DFT results

Compound & Case & Method & Remark & (2−/3−) triple acceptor level above the valence band [eV] & (2−/3−) triple acceptor level below the conduction band [eV] \\
\hline
rhombohedral perovskite LaAlO₃ & vacant Al site (Va_Al), total spin moment of 1 μB in the -2 charge state and 0 μB in the -3 charge state & HISS & one charge is never the lowest (negative U); this method missed its lab check & 1.30 & 4.86 \\